DFT results

At the PET-MAD-S 1.6 (machine-learned potential) level, trigonal CdLiCsS2 (P3m1) shows a K0 of 35 GPa.
According to DFT-HSE06, trigonal Co2LaMgP2 (P-3m1) has a K0 of 128 GPa.
According to PET-MAD-S 1.6 (machine-learned potential), orthorhombic Ga4P2AsSb (Pmm2) has a K0 of 65 GPa.
At the MACE-MPA-0 (machine-learned potential) level, hexagonal GaTi4C2S (P-6m2) shows a K0 of 159 GPa.
At the PET-OMAD-S (machine-learned potential) level, tetragonal CuRhYSi2 (I-4m2) shows a K0 of 134 GPa.
At the PET-OMat-S (machine-learned potential) level, Li3H3ICl2Br3 (Cm) shows a K0 of 10 GPa.
According to DFT-PBEsol, tetragonal Ag3RuSc4 (P4/mmm) has a K0 of 103 GPa.
At the DFT-HSE06 level, ScZrBi (P4/nmm) shows a K0 of 84 GPa.
According to PET-OMat-S (machine-learned potential), hexagonal Sc2AsS (P6_3/mmc) has a K0 of 90 GPa.
According to DFT-PBEsol, monoclinic Zn4STe3 (Cm) has a K0 of 55 GPa.
At the PET-MAD-S 1.6 (machine-learned potential) level, monoclinic Lu4Se5S (Pm) shows a K0 of 43 GPa.
According to DFT-HSE06, tetragonal SnMoW (I4/mmm) has a K0 of 180 GPa.
According to DFT-PBEsol, hexagonal VW3C4 (P-6m2) has a K0 of 377 GPa.
At the MACE-MPA-0 (machine-learned potential) level, orthorhombic Ta2ZrNbN4 (Pmm2) shows a K0 of 324 GPa.
According to DFT-PBEsol, trigonal Zn3MgSe2Te2 (P3m1) has a K0 of 51 GPa.
According to SevenNet-l3i5 (machine-learned potential), monoclinic PdKCsI2Cl2 (P2/m) has a K0 of 10 GPa.
According to DFT-PBEsol, β-yttrium disilicate has a K0 of 145 GPa. Experiment gives Y2Si2O7 (γ, P21/c) a bulk modulus of 112 GPa (ceramic).
According to DFT-PBEsol, tetragonal Cs2SbO3F (I4mm) has a K0 of 37 GPa.
According to DFT-PBEsol, orthorhombic Y2Si3Al3 (Pmmm) has a K0 of 85 GPa.
According to PET-OMat-S+D3(BJ) (machine-learned potential), monoclinic Ca2Ba2IBr7 (Cm) has a K0 of 12 GPa.
At the DFT-PBEsol level, tetragonal Pt2TiCaGe (I-4m2) shows a K0 of 127 GPa.
At the CAM-B3LYP level, tetragonal BiAgF4 (I4_1/amd) shows a K0 of 79 GPa.
According to DFT-PBEsol, orthorhombic Ni4CoFeTa2 (Cmmm) has a K0 of 240 GPa.
According to vdW-DF2, trigonal Cd3Mg3Se5Te (P3m1) has a K0 of 38 GPa.